MACE-MPA-0 (machine-learned potential) gives HfZrSiGeO8 (I-4m2) a shear modulus (Hill average) of 84.61 GPa, a Young's modulus (Hill average) of 222.2 GPa, an elastic constant C11 of 340.7 GPa, an elastic constant C12 of 70.28 GPa, an elastic constant C13 of 139.9 GPa and an elastic constant C33 of 443.7 GPa. EAM (force field) predicts that PtAl7 (P2/m) has a shear modulus (Hill average) of 39.37 GPa, a Young's modulus (Hill average) of 102.7 GPa, a Poisson's ratio (Hill average) of 0.304, a longitudinal speed of sound in a polycrystal of 5.277 km/s, a transverse speed of sound in a polycrystal of 2.800 km/s and an elastic Debye temperature of 370.7 K. PET-OMAD-S (machine-learned potential) predicts that ordered AlAs0.625Sb0.375 (R3m) has a shear modulus (Hill average) of 32.04 GPa, a Young's modulus (Hill average) of 81.51 GPa, an elastic constant C11 of 105.8 GPa, an elastic constant C12 of 37.56 GPa, an elastic constant C13 of 32.89 GPa and an elastic constant C33 of 118.1 GPa. PBEsol gives CaRu2O6 (P-31m) a shear modulus (Hill average) of 43.42 GPa, a Young's modulus (Hill average) of 114.4 GPa, an elastic constant C11 of 230.2 GPa, an elastic constant C12 of 136.3 GPa, an elastic constant C13 of 65.20 GPa and an elastic constant C33 of 93.88 GPa. MACE-MPA-0 (machine-learned potential) gives CsSnP (R3m) a shear modulus (Hill average) of 16.88 GPa, a Young's modulus (Hill average) of 41.95 GPa, an elastic constant C11 of 49.76 GPa, an elastic constant C12 of 14.54 GPa, an elastic constant C13 of 15.73 GPa and an elastic constant C33 of 53.31 GPa. SevenNet-l3i5 (machine-learned potential) gives Ir5Ru3 (P4/mmm) a shear modulus (Hill average) of 124.8 GPa, a Young's modulus (Hill average) of 333.8 GPa, an elastic constant C11 of 536.5 GPa, an elastic constant C12 of 207.0 GPa, an elastic constant C13 of 288.2 GPa and an elastic constant C33 of 437.2 GPa. PET-OMat-S (machine-learned potential) gives IrNiCu2 (P4mm) a shear modulus (Hill average) of 79.65 GPa, a Young's modulus (Hill average) of 209.3 GPa, an elastic constant C11 of 306.6 GPa, an elastic constant C12 of 126.6 GPa, an elastic constant C13 of 154.9 GPa and an elastic constant C33 of 215.1 GPa. PET-OMat-S+D3(BJ) (machine-learned potential) gives CsTl2NbTe4 (I-42m) a shear modulus (Hill average) of 6.12 GPa, a Young's modulus (Hill average) of 16.29 GPa, an elastic constant C11 of 38.99 GPa, an elastic constant C12 of 8.50 GPa, an elastic constant C13 of 5.48 GPa and an elastic constant C33 of 29.33 GPa. PET-OMAD-S (machine-learned potential) gives Cd5STeSe3 (P1) a shear modulus (Hill average) of 14.60 GPa, a Young's modulus (Hill average) of 39.93 GPa, a highest zone-centre vibration of the computed cell of 261.6 cm⁻¹, an energy of mixing from Cd5STe4 and Cd5SSe4 in the I-4 structure of 4.452 meV/atom, a Poisson's ratio (Hill average) of 0.367 and a longitudinal speed of sound in a polycrystal of 3.529 km/s. Stillinger-Weber (force field) predicts that Cd5S2SeTe2 (R3m) has a shear modulus (Hill average) of 26.70 GPa, a Young's modulus (Hill average) of 67.89 GPa, an elastic constant C11 of 83.13 GPa, an elastic constant C12 of 31.48 GPa, an elastic constant C13 of 30.14 GPa and an elastic constant C33 of 95.94 GPa. HSE06 predicts that Ba2TlSbO6 (I4/m) (remark: doubtful: the cell is unstable against strain in DFT) has a shear modulus (Hill average) of 39.18 GPa, a Young's modulus (Hill average) of 107.2 GPa, an elastic constant C11 of 222.0 GPa, an elastic constant C12 of 83.77 GPa, an elastic constant C13 of 102.9 GPa and an elastic constant C33 of 192.1 GPa. PET-OMat-S (machine-learned potential) gives Ca2Mn4N2AsP (Amm2) (remark: not the ground state) a shear modulus (Hill average) of 69.67 GPa, a Young's modulus (Hill average) of 178.1 GPa, a highest zone-centre vibration of the computed cell of 708.0 cm⁻¹, an energy of mixing from CaMn2NP and CaMn2NAs in the Cmcm structure of 1.742 meV/atom, a Poisson's ratio (Hill average) of 0.278 and a longitudinal speed of sound in a polycrystal of 6.502 km/s. rVV10 gives ZrNb2TaS8 (P3m1) a shear modulus (Hill average) of 19.65 GPa, a Young's modulus (Hill average) of 51.93 GPa, an elastic constant C11 of 158.7 GPa, an elastic constant C12 of 60.72 GPa, an elastic constant C13 of 13.55 GPa and an elastic constant C33 of 44.80 GPa. PET-OMAD-S (machine-learned potential) predicts that hcp Ba has a shear modulus (Hill average) of 4.36 GPa, a Young's modulus (Hill average) of 10.72 GPa, an elastic constant C11 of 12.65 GPa, an elastic constant C12 of 7.37 GPa, an elastic constant C13 of 0.31 GPa and an elastic constant C33 of 18.35 GPa. Experimentally, Ba (bcc (A2), Im-3m) has a shear modulus of 4.8 GPa (298 K). Experimentally, Ba (bcc, Im-3m) has a Young's modulus of 13 GPa. SevenNet-l3i5 (machine-learned potential) predicts that KLiZnTe2 (P3m1) has a shear modulus (Hill average) of 10.63 GPa, a Young's modulus (Hill average) of 27.62 GPa, an elastic constant C11 of 42.06 GPa, an elastic constant C12 of 19.56 GPa, an elastic constant C13 of 12.02 GPa and an elastic constant C33 of 37.11 GPa. PET-MAD-S 1.6 (machine-learned potential) gives AuSn2Bi3 (Cc) a shear modulus (Hill average) of 10.26 GPa, a Young's modulus (Hill average) of 28.19 GPa, a highest zone-centre vibration of the computed cell of 153.2 cm⁻¹, a Poisson's ratio (Hill average) of 0.373, a longitudinal speed of sound in a polycrystal of 2.554 km/s and a transverse speed of sound in a polycrystal of 1.149 km/s.